First-principles data

At the r2SCAN+rVV10 level, SrCuInTe3 [P21/m] (at 300 K) shows a cutoff frequency for 50% of the phonon heat transport of 29 1/cm and a cutoff frequency for 90% of the phonon heat transport of 88 1/cm.

According to r2SCAN meta-GGA, Cd₂P₃Cl [C2/c] (at 600 K) has a cutoff frequency for 50% of the phonon heat transport of 33 1/cm and a cutoff frequency for 90% of the phonon heat transport of 185 1/cm.

According to r2SCAN meta-GGA, TiTaC₂ [P4/mmm] (at 300 K) has a cutoff frequency for 50% of the phonon heat transport of 100 1/cm and a cutoff frequency for 90% of the phonon heat transport of 206 1/cm.

At the r2SCAN meta-GGA level, Ag2Cr2SnS6 [C2/m] (at 600 K) shows a cutoff frequency for 50% of the phonon heat transport of 66 1/cm and a cutoff frequency for 90% of the phonon heat transport of 155 1/cm.